formula & symmetry & method & K/G & P-wave velocity VP [km/s] & shear sound velocity [km/s] & vm [km/s] & characteristic Debye temperature Θ [K] & theoretical minimum κL [W/(m K)] \\
\hline
monoclinic CaCuV2O7 & P2/c & DFT-r2SCAN & 2.71 & 5.88 & 2.92 & 3.28 & 408 & 1.1 \\